Computed values

compound & system & functional & remark & result \\
\hline
Si vacancy defect on the Fe$_{2}$P-type Pd$_{2}$Si(11$\bar{2}$1) surface terminated by both Pd and Si atoms & topmost atoms moved to the most favorable positions found, as-cut periodicity retained & r²SCAN + transition-state theory with r²SCAN vibrations & this method missed its lab check on pure metals' adatoms; the vibrations may not be converged with the k-points; a lower path may exist; may depend on the cell's size; the crystal distorts easily, so it may depend on the cell; may be far off, as the crystal is nearly unstable; an unusually large prefactor, for which the harmonic approximation is untested & decimal logarithm of the defect diffusivity in cm²/s for surface migration along [11$\bar{2}$] at 300 °C -19.0; log₁₀ δD (surface mass transport, cm³/s, 100 °C, along [11$\bar{2}$], stoichiometric) -48.5; log₁₀ δD (surface mass transport, cm³/s, 300 °C, along [11$\bar{2}$], stoichiometric) -34.2; log₁₀ δD (surface mass transport, cm³/s, 400 °C, along [11$\bar{2}$], stoichiometric) -30.1 \\
amorphous In-Ga-Zn oxide (In:Ga:Zn = 2:1:3) & O vacancy (charge +1; the missing O was bonded to 2 In and 1 Zn; nearest metals In at 2.1 Å, In at 2.3 Å, Zn at 2.3 Å, In at 3.0 Å and In at 3.2 Å) & HSE06 on r²SCAN geometries & not checked against measurements; a learned potential made the glass; this form is never the stable one in HSE06 & standard deviation of the full EPR spectrum due to In, Ga and H hyperfine splittings 364.1 mT; RMS field spread σ$_{B}$ of the whole In, Ga and H EPR hyperfine pattern about its center of gravity (largest single-nucleus contribution excluded) 19.9 mT; spin-density participation ratio normalised to a cell of about 160 atoms 0.039 \\
ZrClBr → ZrCl + Br (gas phase) & - & PBE0-D3(BJ)//ωB97X-D3(BJ) & not checked against measurements; a ground state's spin is unsure & bond dissociation energy at 0 K 4.62 eV \\
amorphous In-Ga-Zn oxide (In:Ga:Zn = 2:1:1) & In atom (neighbours O at 2.12, 2.12, 2.17 and 2.20 Å; nearest metal Zn at 3.08 Å; 1.89 Å from the defect) with the most spin in its sphere at an O vacancy (charge +1; the missing O was bonded to 1 In, 1 Ga and 1 Zn; nearest metals Ga at 1.7 Å, In at 1.9 Å, Zn at 2.0 Å, Ga at 3.2 Å and Zn at 3.5 Å) & LAK on r²SCAN geometries & a learned potential made the glass; this form is never the stable one in HSE06 & s contribution to the local spin moment in the PAW sphere 0.070 electrons; p-orbital spin population in the atom's PAW sphere 0.067 electrons; spin-up minus spin-down d occupation in the atom's PAW sphere 0.010 electrons \\